| formula | system | method | remark | core-level Zn 2p binding-energy shift (relative to its element's mean in the defect-free film, mean over the 4 sites where it's bonded to 5 O) [eV] |
|---|---|---|---|---|
| InGaZnO4 quenched into the amorphous state at 3 K ps⁻¹ | random atom, pristine | LAK ΔSCF on r2SCAN geometries | not checked against measurements; a learned potential made the glass | -0.13 |